DFT results

ReMoO6 (space group Pmm2), -4.5% uniaxial strain along [010]
functional: MACE-MPA-0 (machine-learned potential)
energy difference ΔE with respect to the unstrained lattice: 31.10 meV atom⁻¹
uniaxial stress (tension positive): -12.67 GPa

O<sub>6</sub>SiSnZn<sub>2</sub> (space group R3), (0001) plane strained biaxially by -1.2%
functional: PET-MAD-S 1.6 (machine-learned potential)
energy difference ΔE with respect to the unstrained lattice: 4.308 meV atom⁻¹
average in-plane normal stress (+ tensile, − compressive): -5.735 GPa

willemite-II N<sub>4</sub>Si<sub>3</sub> (space group I-43d), uniaxially strained by -1.5% along [111]
functional: GFN1-xTB (tight binding)
energy difference ΔE with respect to the unstrained lattice: 2.418 meV atom⁻¹
uniaxial stress (tension positive): -4.984 GPa

GeNbS<sub>8</sub>SiY (space group I-4m2), (001)-plane biaxial strain: -3%, cell clamped out of plane
functional: DFT-LDA
energy difference ΔE with respect to the unstrained lattice: 24.48 meV atom⁻¹
average in-plane normal stress (+ tensile, − compressive): -6.588 GPa

AgCoSi<sub>2</sub> (space group Pmc2<sub>1</sub>), (100) plane strained biaxially by -3%
functional: MACE-MPA-0 (machine-learned potential)
remark: doubtful: it relaxed to a cell whose proportions differ from the given one's by over 8%
energy difference ΔE with respect to the unstrained lattice: 8.651 meV atom⁻¹
average in-plane normal stress (+ tensile, − compressive): -3.474 GPa

Bi<sub>2</sub>FeO<sub>6</sub>Ru (space group R3), uniaxially strained by +3% along [0001], zero transverse strain
functional: SevenNet-l3i5 (machine-learned potential)
energy difference ΔE with respect to the unstrained lattice: 3.666 meV atom⁻¹
uniaxial stress (tension positive): 3.055 GPa

HfZrO4 (space group Cmmm), +1% biaxial strain in the (001) plane
functional: SevenNet-l3i5 (machine-learned potential)
energy difference ΔE with respect to the unstrained lattice: 2.596 meV atom⁻¹
average in-plane normal stress (+ tensile, − compressive): 3.159 GPa

HgS<sub>2</sub>Zn (space group Cm), uniaxially strained by +1.5% along [010]
functional: MACE-MPA-0+D3(BJ) (machine-learned potential)
energy difference ΔE with respect to the unstrained lattice: 0.832 meV atom⁻¹
uniaxial stress (tension positive): 0.786 GPa

zinc-blende InP (space group F-43m), -3% uniaxial strain along [110]
functional: PET-OMat-S (machine-learned potential)
energy difference ΔE with respect to the unstrained lattice: 6.452 meV atom⁻¹
uniaxial stress (tension positive): -2.641 GPa

zinc-blende GaAs (space group F-43m), +2% biaxial strain in the (110) plane, other dimensions held
functional: CHGNet 0.3.0 (machine-learned potential)
energy difference ΔE with respect to the unstrained lattice: 3.242 meV atom⁻¹
average in-plane normal stress (+ tensile, − compressive): 1.402 GPa

Mo<sub>2</sub>S<sub>3</sub>Se, 2D slab, ε<sub>biax</sub> = +0.5% in plane
functional: PET-OMat-S (machine-learned potential)
energy difference ΔE with respect to the unstrained lattice: 0.691 meV atom⁻¹
average in-plane stress (tensile positive): 0.737 N/m

GeSe<sub>8</sub>SiSn<sub>2</sub>, 2D slab, ε<sub>biax</sub> = +1.2% in plane
functional: DFT-LDA
energy difference ΔE with respect to the unstrained lattice: 3.419 meV atom⁻¹
average in-plane stress (tensile positive): 1.159 N/m